## sodium bismuth disulfide in I4<sub>1</sub>/amd
GLLB-SC results
orientationally averaged effective hole mass (harmonic average): 0.165 mₑ

## ordered Cd<sub>0.25</sub>Zn<sub>0.75</sub>Se in Pmm2, +1.2% (100) biaxial strain
PBE+D3 results
orientationally averaged effective hole mass (harmonic average): 0.190 mₑ

## GaAlInScO<sub>6</sub> in R3, -1.5% (0001) biaxial strain
DFT (PBEsol) results
remark: doubtful
orientationally averaged effective hole mass (harmonic average): 2.509 mₑ
mean biaxial stress (tension positive): -6.270 GPa

## BiAl₃O₆ in R3
LAK results
orientationally averaged effective hole mass (harmonic average): 1.924 mₑ

## diniobium pentoxide in Pmmn
r²SCAN+rVV10 results
orientationally averaged effective hole mass (harmonic average): 2.175 mₑ

## TiLi<sub>2</sub>GeO<sub>5</sub> in P4/nmm, pressure: 10 GPa
DFT (PBEsol) results
orientationally averaged effective hole mass (harmonic average): 1.408 mₑ

## La2PbTiO6 in R-3, +1.2% biaxial strain in the (0001) plane
DFT (PBE) results
orientationally averaged effective hole mass (harmonic average): 1.024 mₑ
strain energy: 3.370 meV per atom
mean biaxial stress (tension positive): 3.127 GPa

## SnSeS in P1, +0.5% (001) biaxial strain
DFT-LDA results
orientationally averaged effective hole mass (harmonic average): 0.495 mₑ
strain energy: 0.471 meV per atom
mean biaxial stress (tension positive): 0.637 GPa

## Ba2SrTi3O9 in Cmmm, at 10 GPa
DFT (PBEsol) results
remark: doubtful
orientationally averaged effective hole mass (harmonic average): 1.100 mₑ

## BaSnHf<sub>2</sub>O<sub>6</sub> (barium tin hafnium oxide) in Pmm2
DFT (PBE) results
remark: doubtful
orientationally averaged effective hole mass (harmonic average): 2.344 mₑ

## A-lanthanum sesquioxide, +1.6% (0001) biaxial strain, out-of-plane dimension fixed
TPSS results
orientationally averaged effective hole mass (harmonic average): 1.914 mₑ

## ordered Ge<sub>0.5</sub>Sn<sub>2.5</sub>N<sub>4</sub> in Pm
DFT (PBE) results
remark: doubtful: the gap is so narrow that the bands may be inverted
orientationally averaged effective hole mass (harmonic average): 2.609 mₑ

## ScAsSe2Te in R3m
DFT (PBE) results
remark: doubtful: the gap is so narrow that the bands may be inverted
orientationally averaged effective hole mass (harmonic average): 0.126 mₑ

## Mg<sub>2</sub>ScGa<sub>3</sub>O<sub>8</sub> (magnesium scandium gallium oxide) in Cm
DFT (r2SCAN) results
remark: doubtful
orientationally averaged effective hole mass (harmonic average): 1.944 mₑ

## Pb<sub>3</sub>ZnSnS<sub>5</sub> (lead zinc tin sulfide) in I4mm
DFT (PBEsol) results
remark: doubtful: the gap is so narrow that the bands may be inverted
orientationally averaged effective hole mass (harmonic average): 0.306 mₑ

## Cs3CdBr5 in I4/mcm, on the lattice of Cs3ZnBr5
DFT-LDA results
remark: doubtful
orientationally averaged effective hole mass (harmonic average): 1.719 mₑ

## plumbous oxide, sheet
DFT (r2SCAN) results
orientationally averaged effective hole mass (harmonic average): 1.798 mₑ

## Mg<sub>2</sub>SiGeO<sub>6</sub> in Cm, +3.38% shear, axes [010] and [100]
DFT-LDA results
remark: doubtful
orientationally averaged effective hole mass (harmonic average): 4.828 mₑ

## ordered Hf<sub>0.5</sub>Zr<sub>0.5</sub>O<sub>2</sub> in Pc, +1.5% [001] uniaxial strain
DFT (PBEsol) results
remark: doubtful
orientationally averaged effective hole mass (harmonic average): 2.485 mₑ

## orthorhombic perovskite calcium titanium trioxide, +1% (001) biaxial strain
DFT (PBEsol) results
orientationally averaged effective hole mass (harmonic average): 1.596 mₑ
strain energy: 2.264 meV per atom
mean biaxial stress (tension positive): 3.335 GPa

## SnZn<sub>3</sub>O<sub>4</sub> (tin zinc oxide) in P3m1
DFT (PBE) results
remark: doubtful: the gap is so narrow that the bands may be inverted
orientationally averaged effective hole mass (harmonic average): 0.613 mₑ

## ordered HfS<sub>0.6</sub>Se<sub>1.4</sub> in P3m1
r²SCAN+rVV10 results
orientationally averaged effective hole mass (harmonic average): 0.293 mₑ

## tin(II) oxide in Pmn2<sub>1</sub>, -2% (010) biaxial strain
r²SCAN+rVV10 results
remark: doubtful
orientationally averaged effective hole mass (harmonic average): 0.851 mₑ

## Sn5O6 in P21/c, +3.6% uniaxial strain along [001]
rev-vdW-DF2 results
remark: doubtful
orientationally averaged effective hole mass (harmonic average): 0.800 mₑ

## dizinc stannate in Pbam, +1% (001) biaxial strain, out-of-plane dimension fixed
LAK results
remark: doubtful
orientationally averaged effective hole mass (harmonic average): 2.391 mₑ

## rock-salt AgCl in Fm-3m, +1.5% uniaxial strain along [110]
rSCAN results
remark: doubtful
orientationally averaged effective hole mass (harmonic average): 0.682 mₑ

## WO3 in P4/nmm
PBE+SOC results
remark: doubtful
orientationally averaged effective hole mass (harmonic average): 1.690 mₑ

## WMoS4 in R3m
PBE+D3(BJ) results
orientationally averaged effective hole mass (harmonic average): 0.653 mₑ

## bronze-phase titanium(IV) oxide, +1% [010] uniaxial strain
GFN1-xTB (tight binding) results
remark: doubtful
orientationally averaged effective hole mass (harmonic average): 3.119 mₑ
observed: unstrained TiO2 (anatase, I41/amd): hole mass = 0.8 m_e (298 K)

## GeSc<sub>4</sub>Te<sub>7</sub> in P-3m1
DFT (PBEsol) results
orientationally averaged effective hole mass (harmonic average): 0.340 mₑ

## W3MoS8 in Pmm2
rev-vdW-DF2 results
orientationally averaged effective hole mass (harmonic average): 0.645 mₑ

## Sc<sub>2</sub>O<sub>2</sub>Se in I4/mmm, pressure: 5 GPa
rev-vdW-DF2 results
orientationally averaged effective hole mass (harmonic average): 0.475 mₑ